DFT results

PBEsol+DMFT run on Sr2RuGa (R3m, rhombohedral), +0.75% biaxial strain in the (0001) plane finished: largest long-lived d-shell local moment in the paramagnetic state = 0.105 Bohr magnetons, highest instantaneous on-site magnetic moment of the d electrons = 1.383 Bohr magnetons, quasiparticle mass enhancement = 1.095
GFN1-xTB (tight binding) run on Al4PAs2Sb (I-4, tetragonal) (remark: without LO-TO splitting) finished: highest-frequency Γ mode without LO–TO splitting = 401 1/cm
TASK run on MgCdSSe (P3m1, trigonal) finished: hole eff. mass (directional harmonic avg.) = 0.626 mₑ
DFT (PBEsol) run on TaNb3Mo3Al (R3, rhombohedral) finished: cell volume per atom = 16.4 Å³/atom
rev-vdW-DF2 run on Ca2Rh3Co2B4 (Fmmm) finished: cell volume per atom = 12.6 Å³/atom
r2SCAN+rVV10 run on Hf2NbIrO8 (Cmm2) finished: cell volume per atom = 11.9 Å³/atom
DFT (PBEsol) run on ScPt2Ga (I4/mmm, tetragonal) finished: directionally averaged resistivity–mean free path product = 42.87 10⁻¹⁶ Ω m², resistivity–mean free path product in the basal plane = 56.14 10⁻¹⁶ Ω m², out-of-plane (c-axis) ρλ product = 29.10 10⁻¹⁶ Ω m², Voigt-Reuss-Hill Poisson ratio ν_VRH = 0.385
HISS run on ScGaO3 (R-3c) finished: theoretical energy band gap = 6.65 eV